According to r²SCAN on r²SCAN+rVV10 geometries, one Ar atom in glassy Si4O5N2 (at the bottleneck of one simulation cell, within a ring of 7 Si, 3 N and 4 O, centered 2.15 Å from the nearest atom of the unperturbed glass, shortest contact Ar···O 2.57 Å) (remark: not checked against measurements; a learned potential made the glass) has a barrier to permeation (highest point of the easiest path through the glass, relative to the free gas) of 1.60 eV and a barrier to diffusion (highest point of the easiest path through the glass, relative to the lowest site) of 1.45 eV.
According to PBEsol, wurtzite Al0.75Sc0.25N alloyed with Y at 16.7% of the cation sites (uniform switching path through layered-hexagonal, (0001) film, ε_biax = +1%, one quasirandom Al28Sc12Y8N48 cell) (remark: the same calculation in r2SCAN+rVV10 missed its lab check; real films switch at far lower fields) has an intrinsic coercive field from the path's steepest slope (forward) of 15.1 MV/cm and an intrinsic coercive field from the path's steepest slope (backward) of 15.7 MV/cm.